Calculated properties

According to DFT-r2SCAN, Fe12CoGe3 [Pm-3m] has a real part ε1 of the complex permittivity for 633 nm light of -0.68.